Relaxed structures from a DFT study of the gas-phase protolysis HfF4 + PH3 → Hf(PH2)F3 + HF

They can include metastable forms and fragments. Learned potentials proposed many of the starting structures.

A free molecule (3 F, 2 H, 1 Hf and 1 P atoms, singlet), relaxed in ωB97X-D3(BJ):
7
pbc="F F F"
Hf -0.131 -0.667 0.558
F -1.914 -0.882 1.176
F 0.262 -1.913 -0.825
F 1.139 -0.8 1.965
P 0.052 1.71 -0.393
H -0.703 1.245 -1.512
H 1.294 1.307 -0.968
